Holes in the valence band of rhombohedral neodymium oxyfluoride was studied in r2SCAN with spin–orbit coupling, where its S (900 K, doping 1e+18 cm⁻³) equals 799 μV/K, its S (900 K, doping 1e+19 cm⁻³) equals 601 μV/K, its S (900 K, doping 1e+20 cm⁻³) equals 402 μV/K and its S (900 K, doping 1e+21 cm⁻³) equals 203 μV/K.
SrWN$_{3}$ in No. 1 was studied in r²SCAN (remark: signs depend on the cell's orientation), where its NLO coefficient d13 equals -44.2 pm/V, its NLO coefficient d33 equals -43.7 pm/V, its NLO coefficient d31 equals -42.5 pm/V, its NLO coefficient d14 equals -24.2 pm/V, its NLO coefficient d32 equals 23.8 pm/V and its NLO coefficient d12 equals -15.3 pm/V.
Within r²SCAN, Cu$_{2}$MgSiSe$_{2}$S$_{2}$ in No. 5 (remark: signs depend on the cell's orientation) is found to have a NLO coefficient d23 of 3.91 pm/V, a NLO coefficient d14 of 3.74 pm/V, a NLO coefficient d16 of -3.02 pm/V and a NLO coefficient d22 of 1.23 pm/V.
CaSc$_{2}$TiO$_{6}$ in No. 146 (evaluated at temperature T = 300 K) was studied in r²SCAN, where its frequency at which the normalised accumulated lattice thermal conductivity for 100 nm crystallites reaches 50% equals 98 cm-1 and its frequency at which the normalised accumulated lattice thermal conductivity for 100 nm crystallites reaches 90% equals 238 cm-1.
Within r²SCAN, LaCo$_{2}$As$_{2}$ in No. 139 is found to have a computed bandgap of 0.00 eV.
Within HSE06, BiInSn$_{2}$S$_{5}$ in No. 36 is found to have an ε$_{inf}$ of 10.3, an index of refraction of 3.21, a birefringence of 0.337, a reflectance in the transparent region below the gap of 0.275 and an electronic polarizability of 40.4 Å³ per formula unit.
Within r²SCAN, zinc-blende gallium nitride (remark: signs depend on the cell's orientation) is found to have a piezoelectric matrix element e$_{14}$ (stress-charge form) of 0.36 C/m².
NaGe$_{3}$P$_{3}$ in No. 26 was studied in HSE06 with spin–orbit coupling, where its Seebeck coefficient at zero doping and T = 900 K equals -433 μV/K.
Within r²SCAN, Sr3Te4O11 in P-1 is found to have a computed spin-orbit-corrected direct band-gap energy of 3.64 eV.
MnTaO$_{4}$ in No. 13 was studied in r2SCAN+U (remark: has imaginary modes), where its largest imaginary phonon frequency equals -139 cm-1 and its largest phonon frequency in the Brillouin zone equals 807 cm-1.
K$_{2}$CuP in No. 63 was studied in r2SCAN+rVV10 (remark: without LO-TO splitting), where its ω$_{max}$(Γ) equals 356 cm-1.
Holes in the valence band of SrMg$_{2}$O$_{3}$ in No. 71 was studied in r2SCAN with spin–orbit coupling, where its S (600 K, doping 1e+18 cm⁻³) equals 638 μV/K, its S (600 K, doping 1e+19 cm⁻³) equals 441 μV/K, its S (600 K, doping 1e+20 cm⁻³) equals 254 μV/K and its S (600 K, doping 1e+21 cm⁻³) equals 136 μV/K.
Within r2SCAN and r2SCAN+rVV10, CaLaAsTe in No. 160 (remark: signs depend on the cell's orientation) is found to have an electro-optic coefficient r$_{13}$ of -1.29 pm/V, an electro-optic coefficient r$_{51}$ of -1.26 pm/V, an electro-optic coefficient r$_{33}$ of -0.99 pm/V and an electro-optic coefficient r$_{22}$ of 0.08 pm/V.
Within r²SCAN, Ti$_{6}$C$_{5}$ in No. 12 is found to have a single-axis rms displacement u$_{rms}$ (Ti, 298 K) of 0.051 angstrom and a single-axis rms displacement u$_{rms}$ (C, 298 K) of 0.058 angstrom.
BaCoOS in No. 63 (evaluated at temperature T = 600 K) was studied in r²SCAN, where its frequency at which the normalised accumulated lattice thermal conductivity for 100 nm crystallites reaches 50% equals 59 cm-1 and its frequency at which the normalised accumulated lattice thermal conductivity for 100 nm crystallites reaches 90% equals 221 cm-1.
As$_{2}$Te$_{2}$O$_{9}$ in No. 9 was studied in r²SCAN, where its elastic tensor component C$_{11}$ equals 131 GPa, its elastic tensor component C$_{12}$ equals 43.6 GPa, its elastic tensor component C$_{13}$ equals 24.9 GPa, its elastic tensor component C$_{22}$ equals 90.8 GPa, its elastic tensor component C$_{23}$ equals 34.9 GPa and its elastic tensor component C$_{33}$ equals 63.8 GPa.